DFT results

| compound | system | functional | force pulling the departing fragment back (at 116.8 fs) [eV/Å] | force pulling the departing fragment back (at 142.3 fs) [eV/Å] | force pulling the departing fragment back (at 169.3 fs) [eV/Å] | force pulling the departing fragment back (at 200.8 fs) [eV/Å] | force pulling the departing fragment back (at 233.8 fs) [eV/Å] | force pulling the departing fragment back (at 269.8 fs) [eV/Å] |
|---|---|---|---|---|---|---|---|---|
| monoclinic HfO2(-111), initially bare, with 0.8 HBr per nm² added | recoil ejection of HfBr from the surface, E_kick = 22.89 eV away from the surface along its normal, on HfBr as a whole incl. bridging ligands, single run, 6 Hf-O and 2 Br-Hf anchoring bonds, Hf 2.03 Å below the topmost atom, 1.31 nm² cell, 0 K, fragment tracked as kicked atoms with attached ligands, dissociated ones removed | r²SCAN molecular dynamics | 4.57 | 0.75 | 1.24 | 0.25 | 0.31 | 2.73 |